Computed values

With LAK ΔSCF on r2SCAN geometries, we obtain for a Zn atom (with a share of the trapped electrons; neighbours O at 1.96, 2.10 and 2.13 Å; nearest metal Ga at 2.59 Å; 1.66 Å from the defect) at an O vacancy (charge 0; the missing O was bonded to 2 Ga and 1 Zn; nearest metals Ga at 1.6 Å, Zn at 1.7 Å, Ga at 2.8 Å, Zn at 3.0 Å and Ga at 3.2 Å) in a-Ga-Zn-O (cation ratio Ga:Zn = 1:1) (remark: not checked against measurements; a learned potential made the glass) a core-level Zn 2p binding-energy shift (relative to its element's mean in the defect-free film) of 0.02 eV.
Calculations on a Zn atom (neighbours O at 1.95, 2.00 and 2.32 Å; H at 1.56 Å; nearest metal Zn at 2.77 Å; 1.56 Å from the defect) at an O vacancy holding one H (charge -1; as H on metal; the missing O was bonded to 1 Ga and 2 Zn; nearest metals Zn at 1.5 Å, Ga at 1.6 Å, Zn at 1.9 Å, Ga at 3.2 Å and Zn at 3.2 Å) in amorphous Ga-Zn oxide (Ga:Zn = 1:2) with LAK ΔSCF on r2SCAN geometries (remark: not checked against measurements; a learned potential made the glass; metals trap two of the electrons, and in HSE06 such forms are almost never as stable as charge +1; without the cell's charged background, about 0.2 eV higher per unit of positive charge) yield a core-level Zn 2p binding-energy shift (relative to its element's mean in the defect-free film) of -0.04 eV.
With r2SCAN ΔSCF, we obtain for a Zn atom (neighbours O at 1.93, 1.95, 2.08, 2.20 and 2.39 Å; nearest metal Zn at 2.95 Å; 2.58 Å from the defect) at interstitial H (charge +1; as a hydroxyl; nearest metals Zn at 2.6 Å, Ga at 2.8 Å, In at 2.8 Å, In at 2.8 Å and Ga at 2.9 Å) in amorphous In-Ga-Zn-O (In:Ga:Zn = 2:1:3) (remark: not checked against measurements; a learned potential made the glass; includes a lasting rearrangement of the glass; without the cell's charged background, about 0.2 eV higher per unit of positive charge) a core-level Zn 2p binding-energy shift (relative to its element's mean in the defect-free film) of 0.00 eV.